r2SCANh gives KBa3CuTe4 (R3m) a calculated energy band gap of 1.76 eV.